Computed values

AlN (F-43m), Na substituting for Al, 1 in 27; CAM-B3LYP; calculated widest gap near the Fermi level: 3.410 eV; calculated gap between filled and empty levels: 0.000 eV; net spin moment of the cell: 2 μB; largest spin moment on one atom: 0.317 μB [experiment: undoped AlN (zinc blende, F-43m): band gap = 5.34 eV (indirect)]
In2B5N7 (Cm, no. 8); GFN1-xTB (tight binding) (remark: doubtful); calculated widest gap near the Fermi level: 1.067 eV
ScOBr (scandium oxybromide), two-dimensional crystal; BLYP; calculated widest gap near the Fermi level: 3.213 eV; calculated gap between filled and empty levels: 3.213 eV
Cd5ZnTe6 (R3, no. 146), Sb_{Te} defect (site 3 of 4), 1/12 substitution; PBEsol (remark: doubtful); calculated widest gap near the Fermi level: 0.539 eV
CdSnZnO3 (P21/m, no. 11), Ga_{Zn} defect, 1/4 substitution; LDA; calculated widest gap near the Fermi level: 0.592 eV; calculated gap between filled and empty levels: 0.000 eV
Ba2ScRuO6 (Fm-3m, no. 225), neutral Vac_{O} defect, 30-atom supercell; r²SCAN (remark: not the ground state); calculated widest gap near the Fermi level: 0.482 eV; calculated gap between filled and empty levels: 0.000 eV
CaAg2SnS4 (I-42m, no. 121), N_{S} defect, 1/16 substitution; HSE06 (remark: doubtful: it relaxed to a cell whose proportions differ from the given one's by over 8%); calculated widest gap near the Fermi level: 1.200 eV; calculated gap between filled and empty levels: 1.200 eV; net spin moment of the cell: 1 μB; largest spin moment on one atom: 0.613 μB
CdO (cadmium oxide) (P63mc, no. 186); HSE06; calculated widest gap near the Fermi level: 1.062 eV; calculated gap between filled and empty levels: 1.062 eV [experiment: CdO (Fm-3m): optical gap = 2.5 eV (direct)]